NdRu3B2 (P6/mmm), temperature: 300 | PET-OMat, anharmonic (SCPH), on a structure that the potential relaxed and DFT didn't | lowest static phonon frequency in the supercell at 300 K (SCPH, machine-learned potential): 43 cm-1 | lowest cell-doubling ω<sub>static</sub> (SCPH, 300 K, MLIP): 48 cm-1 | SCPH anharmonicity parameter σ at T = 300 K with quantum nuclear motion, using a machine-learning interatomic potential: 0.23 | F<sub>vib</sub>(300 K, SCPH, MLIP): 1.5 meV per atom | SCPH stabilisation temperature with a machine-learned force field: 0.0 K | anharmonicity measure σ^A at 300 K without zero-point motion (SCPH, machine-learned potential): 0.21